{"formula": "pristine RuAl(110)", "case": "surface Ru atom (bonded to 6 Al and 4 Ru, and to 2 C of the adsorbate; 0.2 Å above the adsorbate-free surface's top heavy atom; one of 2 alike) beside intact adsorbed pyridine, 1.00 nm⁻² coverage", "xc": "r2SCAN ΔSCF on r2SCAN+rVV10 geometries", "remark": "its lab check passed, but had no case like this", "Ru 3d5/2 core-level shift with respect to the substrate line [eV]": 0.26, "initial-state contribution to the Ru 3d5/2 core-level shift relative to the substrate peak [eV]": 0.29, "relaxation contribution to the Ru 3d5/2 chemical shift with respect to the substrate peak [eV]": -0.03}